Computed values

With PBEsol, we obtain for W diffusion along the Σ13 (431)[-111] symmetric tilt grain boundary in bcc Mo (remark: the same calculation in r2SCAN missed its lab check) a relative energy of substitutional W, referenced to the most stable W state there of 0.00 eV, an energy of substitutional W paired with an Mo-site vacancy, relative to the lowest-energy W state there of 1.73 eV and a ΔE_int for W (interstitial or interstitialcy, relative to the most stable W state there) of 2.17 eV.
With rev-vdW-DF2, we obtain for an ordered monolayer of the amine C12H27N (R-NH2 → RNH2*, R = dodecyl) on bare tetragonal SrTiO3(001), SrO-ended (surface density 4.95 molecules per nm², 3 in each cell) a number of gauche defects in the chains of 0 per cell, an average number of bonds anchoring the adsorbate to the surface of 1 per molecule and an average distance from the adsorbate's N to the surface Sr atoms it is bonded to of 2.72 Å.
With r²SCAN, we obtain for Ta substituting for Al at the Σ5 (310)[001] symmetric tilt grain boundary in L1_2-Al3Sc (solute at the most compressed Al site of the GB, 1 atom per 1.06 nm²) (remark: not checked against measurements) an energy change on moving the solute from a substitutional site in bulk Al3Sc to the segregation site of 0.20 eV.
With r²SCAN, we obtain for the recoil ejection of Cl from the surface of Si(110) surface capped with one H per outermost atom and then modified by adding HCl at an areal density of 3.2 nm⁻² (Cl recoil perpendicular to and away from the surface, outermost site, 1 Cl–Si surface bond, cell area 1.25 nm², 0 K) (remark: this method missed its lab check on differences between elements' cohesive energies) an energy cost of removing a neutral chlorine atom with all atomic positions fixed of 4.49 eV.
With LAK on r2SCAN geometries, we obtain for an O atom (bonded to 2 In and 1 Ga; 3.07 Å from the defect) at interstitial H (charge -1; as a hydroxyl; nearest metals In at 2.5 Å, Ga at 2.7 Å, In at 2.8 Å, In at 2.8 Å and Ga at 2.9 Å) in In-Ga-O in the amorphous phase (In:Ga at. ratio 2:1) (remark: such values missed their lab check; a learned potential made the glass; it may ionize in a larger cell; metals trap two of the electrons, and in HSE06 such forms are almost never as stable as charge +1; includes a lasting rearrangement of the glass) a NQCC C_Q for ¹⁷O of 4.59 MHz.
Calculations on the band of the bend of OH bonded to Ga (one mode per cell) at the reacting site after the step O-SiH2(NEt2)* + H2O → O-SiH2(OH)* + HNEt2 (earlier: SiH2(NEt2)2 binds at O-H and loses NEt2 as HNEt2) on a-InGaZnO4 (6.9 OH/nm²) (1.2 nm² surface cell) with r2SCAN+rVV10 (remark: one small patch, and a learned potential made the glass; the product may have lower forms) yield a fraction of the band's vibrational character from the assigned motion of 80 %.
With RPBE at r2SCAN's lattice, we obtain for C on O's site next to a vacancy of O in HfZrO4 (space group Pc) (polar orthorhombic phase, Hf and Zr in alternate (001) planes, charge +2, at a 3-fold site of O, C1 symmetry, local vibrational mode: the only one, an asymmetric Zr-C-Hf stretch) (remark: its lab check passed, but had no case like this; may lie within the host's longitudinal optical band) a harmonic frequency of 826 1/cm.
Calculations on the reaction ZrCp2Cl2* → ZrCpCl2* + (Cp)* on Si-terminated ZrSi2(021) (axes c < a < b) with r2SCAN+rVV10//rev-vdW-DF2 (remark: this method puts whole depositions too far uphill) yield a ΔE of reaction with adsorbates at infinite separation of -0.97 eV.
With HSE06, we obtain for an As vacancy with added 2 H near the interface of Al2O3 on Ga-terminated GaAs(001) (1.7 Å into the GaAs from interface 1, the upper cation-terminated (001) face of GaAs against Al2O3) (remark: one site in one model; one charge is only metastable; includes a wider rearrangement of the stack; this method missed its lab check) a -1/-2 CTL relative to the GaAs VBM of 2.17 eV and a -1/-3 CTL relative to the GaAs VBM of 1.82 eV.
With PBEsol, we obtain for polar orthorhombic (Pca21) HfO2 with Gd on 6.25% of the cation sites and compensating vacancies on 1.56% of the O sites (clamped to the polar phase's (111) plane at -1% biaxial strain, in its own lowest orientation, one quasi-random Hf30Gd2O63 cell) (remark: not checked against measurements) a film energy relative to the polar orthorhombic phase (Pca2_1) film of 0.0 meV per formula unit.
With PBEsol, we obtain for a 2-atom Mg cluster on the hydroxylated α-Al2O3(0001) surface (bridging OH density 15.3 nm⁻²) (lowest-lying isomer found, unreacted with the support) (remark: the same calculation in r2SCAN+rVV10 missed its lab check; the flat form isn't level) an average adatom–adatom binding energy per atom of the cluster, isolated-adatom reference (positive = attractive) of 0.03 eV, a reaction energy for cluster(N) → cluster(N−1) + isolated adatom, all adsorbed of 0.07 eV, an energy per atom above the bulk-metal reference of 1.27 eV and an average energy per atom needed to remove all atoms of the cluster from the surface to vacuum as free atoms of 0.45 eV.
Calculations on a single Mo adatom on the Cu(111) surface alloy with 25 at.% Co in the outermost layer with PBEsol (remark: functionals disagree on its spin; the added element's arrangement is assumed) yield a distance to the closest Co atom at the energetically most favorable site of 2.02 Å, a h_ad at the global-minimum site (zero at the clean surface's outermost atom) of 1.62 Å, a Bader charge at the most stable site of 0.43 e and a magnitude of the Hirshfeld atomic spin population N↑ − N↓ of the adatom at the minimum-energy site of 1.75 μ_B.
Calculations on an O atom (bonded to 1 In, 1 Ga and 1 Zn; 3.48 Å from the defect) at interstitial H (charge +1; as a hydroxyl; nearest metals In at 2.7 Å, In at 2.8 Å, Zn at 2.9 Å, Zn at 2.9 Å and Ga at 3.1 Å) in In-Ga-Zn oxide (amorphous, 1:1:2 metal atomic ratio) with r²SCAN (remark: such values missed their lab check; a learned potential made the glass) yield a NQCC C_Q for ¹⁷O of 5.51 MHz and an asymmetry parameter η of the electric field gradient tensor of 0.48.
Calculations on the band of the Si-O stretch of OH bonded to Si (2 modes per cell) at the reacting site after the step Hf-O-H* + GaMe3 → Hf-O-GaMe2* + CH4 (earlier: HfCl4 binds at O-H and loses Cl as HCl, then H2O replaces the grafted group's Cl with OH, releasing HCl (three times)) on SiO2(101) (α-cristobalite, 4.9 single silanols/nm²) (1.6 nm² surface cell) with r2SCAN+rVV10 (remark: such values missed their lab check in r2SCAN+rVV10; the product may have lower forms) yield an ω_harm (lowest mode of the band) of 944 1/cm, a ν̃_harm of the band's highest-wavenumber component of 959 1/cm, a harmonic frequency (E ⊥ surface) of 954 1/cm and a harmonic frequency for in-plane polarization of 946 1/cm.
With ωB97M-V/C-PCM//B3LYP-D4, we obtain for the aqueous cleavage of the Y-O bond of YCl2(H2O)-OY(OH)2(H2O) (a cluster model of Y2O3) by F⁻ (3 further explicit waters, etchant at 1 mol/L, a path on which the metal first binds the new group) (remark: this method missed its lab check; the metal has fewer neighbors than in many solids, so may react far more easily than its film; the metal may hold too few waters; ωB97M-V's barriers on metals are below measured ones; forms with a further bridge, which can be much lower, were left out) a log10 of the reaction rate per bond in 1/s from the Eyring equation at 25 °C with 1 M etchant of 0.7.
Calculations on Cp adsorbed on Ni-terminated δ-Ni2Si(100) (axes b < a < c) precovered with 15.3 Si per nm² (supercell area of 1.05 nm²) with r2SCAN+rVV10//rev-vdW-DF2 (remark: the same calculation in rev-vdW-DF2 missed its lab check on clean surfaces) yield a formation energy ΔE_f with respect to gaseous CH4 and H2 of 6.03 eV and a coverage-induced change in adsorption energy from the clean surface (positive if weaker) of 0.92 eV.
With PBEsol + non-self-consistent spin-orbit coupling on rescaled r2SCAN geometries, we obtain for a freestanding 1.99-nm-thick (001)-oriented thin film of HfAl3 (space group I4/mmm, No. 139) (D0_22, 9-layer slab with Al termination on both sides, T = 300 K, transport along [110]) (remark: not checked against measurements) a ballistic-limit G/W of 9.79 G₀/nm, a specific ballistic conductance G_b/A of 0.381 ×10¹⁵ S/m², a ballistic conductance per unit area relative to bulk of 0.836 and a conductivity relative to bulk at the same constant relaxation time of 0.590.
With RPBE//r2SCAN+rVV10, we obtain for a neutral Ga atom on Si's site in clean silicon (001) 2×1 surface under an equibiaxial in-plane strain of +3.0% (2.51 nm² supercell) (remark: r2SCAN+rVV10 missed its lab check; a bare dimer is flat rather than buckled in some state; a structure isn't fully relaxed; on this stretched face a flat dimer may be lower; the reference has a trapped carrier, so it depends on that one's depth) an E(top layer) − E(layer 9) of -1.29 eV, an energy of the atom in the third layer between the dimer rows relative to the ninth layer of -0.47 eV, a segregation energy from the ninth to the fourth atomic layer (between the dimer rows), negative if favourable of -0.31 eV and an E(layer 6) − E(layer 9) of -0.02 eV.
With r2SCAN on HSE06 geometries, we obtain for a defect pair of an Al-on-Si substitution and a F-on-O substitution in zircon-type ZrSiO4 (charge -1, spin 1/2, about Cs symmetry, nucleus: Zr with 7 O at 2.16 to 2.34 Å and 1 F at 2.25 Å, with the most spin) a spin density integrated over the atom's Voronoi cell of 0.630 electrons.
Calculations on Ta migration by the interstitial mechanism in 3C-SiC (space group F-43m) (path: the lowest for long-range travel, charge +4) with r²SCAN (remark: not checked against measurements) yield a migration energy of 2.35 eV, a migration volume ΔV_m = ∂E_m/∂P of 1.7 Å^3, a rate of change of the diffusion barrier with equibiaxial tensile strain in the (001) plane, lowest value over orientations of -109 meV/%, a biaxial strain sensitivity of the activation energy for migration, (001) plane, tension positive, signed maximum over orientations of 25 meV/%, a min. dE_m/dε over orientations (uniaxial stress ∥ [110], tensile ε > 0) of -74 meV/% and a maximum strain derivative of the migration barrier over orientations, uniaxial stress along [110] (tensile strain positive) of 50 meV/%.
Calculations on the reaction Mo((CH3)3CN)2(N(CH3)2)* → Mo((CH3)3CN)(N(CH3)2)* + (CH3)3CN* on Mo/Si-terminated tetragonal MoSi2(110) with rev-vdW-DF2 (remark: the saddle has no imaginary mode on a rigid slab) yield a breaking Mo-N bond distance at the TS of 2.86 Å, a total net Bader charge of the adsorbed species in the TS geometry of -1.69 e and a ZPE correction to the forward barrier of -0.03 eV.
Calculations on Mo-doped rutile GeO2 (P42/mnm) with 6.25% of the Ge sites substituted (2.2×10²¹ cm⁻³) (periodic neutral impurities, r2SCAN lattice of the undoped host, spin-orbit coupling neglected) with TASK on r2SCAN geometries (remark: not checked against measurements) yield an impurity scattering potential for electrons (rms matrix element times cell volume) at q = 0.90 Å⁻¹ and 1.89 eV from the conduction band edge of 41 eV Å³.
Calculations on the band of the rock of CH2 bonded to C and Ru (mixed with the rock of CH3 bonded to C; twist of CH2 bonded to C and Ru; the lower in wavenumber of 2 such; one mode per cell) at the reacting site after the step Ru(dmbd)(CO)3 → Ru(dmbd)(CO)2* + CO* (dmbd = 2,3-dimethylbutadiene) on bare (111)-oriented Al (1.1 nm² surface cell) with rev-vdW-DF2 (remark: not checked against measurements; the product may have lower forms) yield an absolute IR intensity A per cell (E-field perpendicular to the surface) of 0.4 km/mol.
Calculations on a defect pair of a C-on-O substitution and a Si-on-Ga substitution in monoclinic gallium oxide (0 charge state, on 3-fold oxygen and 4-fold gallium sites, in C1 symmetry) with r²SCAN yield a ⟨d(Si–O)⟩ over 3 O neighbors of the defect Si of 1.675 Å, a bond length r(C–Si) in the defect centre of 1.771 Å and a net μ_spin of 1 μ_B.
With r²SCAN, we obtain for Rh (fcc) sigma-9 (221)[1-10] symmetric tilt boundary containing Ta (solute at the most compressed Rh site of the GB, 1 atom per 0.87 nm²) (remark: this method missed its lab check) an energy of the segregated solute minus that of the solute on a substitutional site in bulk Rh of 0.09 eV.
Calculations on an In atom (with a share of the trapped electrons; neighbours O at 2.11, 2.11, 2.26 and 2.42 Å; nearest metal Ga at 2.74 Å; 1.66 Å from the defect) at an O vacancy with one H 3.6 Å away (charge -1; as H on metal; the missing O was bonded to 3 In and 1 Ga; the metals nearest to the vacant site are Ga at 1.3 Å, In at 1.7 Å, In at 2.6 Å, In at 2.6 Å and In at 3.7 Å) in amorphous In-Ga oxide (In:Ga = 3:1) with HSE06 ΔSCF on r2SCAN geometries (remark: not checked against measurements; a learned potential made the glass; metals trap two of the electrons, and in HSE06 such forms are almost never as stable as charge +1; without the cell's charged background, about 0.2 eV higher per unit of positive charge) yield an In 3d core-level shift (CLS) from the mean In binding energy in the pristine film of -0.70 eV.
With r²SCAN, we obtain for a defect pair of a Ti-on-Zr substitution and interstitial F in monoclinic zirconia (space group P21/c, No. 14) (net charge -1 e) a net Bader charge of one oxygen atom located 2.8 Å from the centre of the defect of -1.29 e, a net Bader charge of one oxygen atom located 3.0 Å from the centre of the defect of -1.20 e, a net Bader charge of one oxygen atom located 3.2 Å from the centre of the defect of -1.35 e, a net Bader charge of one oxygen atom located 3.3 Å from the centre of the defect of -1.34 e, a net Bader charge of one oxygen atom located 3.4 Å from the centre of the defect of -1.33 e and an average net Bader charge of 2 oxygen atoms at a distance of 3.6 Å from the defect centre of -1.31 e.
With optB88-vdW//rev-vdW-DF2, we obtain for C2H4 on Ir(100) (supercell area of 1.19 nm²) a ΔE_ads per adsorbate (mean, 0.8 nm^-2, negative = exothermic) of -1.63 eV, a ΔE_ads per adsorbate (mean, 1.7 nm^-2, negative = exothermic) of -1.62 eV, a ΔE_ads per adsorbate (mean, 2.5 nm^-2, negative = exothermic) of -1.61 eV, a ΔE_ads per adsorbate (mean, 3.4 nm^-2, negative = exothermic) of -1.60 eV, a ΔE_ads per adsorbate (mean, 4.2 nm^-2, negative = exothermic) of -1.59 eV and a ΔE_ads per adsorbate (mean, 5.0 nm^-2, negative = exothermic) of -1.49 eV.
With HSE06, we obtain for a N-on-O substitution in rock salt magnesium oxide (total magnetic moment 1 μB for q = 0 and 0 μB for q = -1) (remark: the carrier changes its orbital on the way; such barriers missed their lab check, and real ones can be far lower) a classical electron trapping barrier from configuration-coordinate potential energy curves, defect charge 0 before capture of 1.51 eV, a Marcus-theory energy barrier to electron capture, initial charge 0 of 1.55 eV and a Marcus hole-capture barrier, q = -1 of 0.26 eV.
With B3LYP-D4/C-PCM, we obtain for the third transition state in the aqueous cleavage of the Ge-Ge bond of Ge(GeH3)(OH)2-GeH3 (a cluster model of germanium) by HF2⁻ (4 further explicit waters, etchant at 1 mol/L, associative path; at this point: H transfer) a Ge–Ge distance to the leaving group of 4.245 Å and a magnitude of the unstable-mode frequency of 961 1/cm.
With HISS, we obtain for V_O defect in the interface region of a-ZrO2 on a-Al2O3 (4.1 Å deep in the a-Al2O3 layer measured from interface 1, bonded to 3 Al) (remark: one site in one model; a nearby site is lower; a lower state of another sort isn't counted; includes a wider rearrangement of the stack; not converged with the cell's size; a lower structure may be missing; the same calculation in HSE06 missed its lab check) a U_eff (q = +1) of 0.13 eV.
With r²SCAN, we obtain for a defect pair of a B-on-Ga substitution and a Be-on-Ga substitution in wurtzite gallium nitride (charge 0, Cs symmetry, local vibrational mode: the 7th highest of 11, in a phonon gap) a fraction of the mode's kinetic energy on one N atom 1.60 Å from the defect B atom of 0.06, a fraction of the mode's kinetic energy on one N atom 1.67 Å from the defect B atom of 0.03 and a fraction of the mode's kinetic energy on one N atom 1.69 Å from the defect Be atom of 0.02.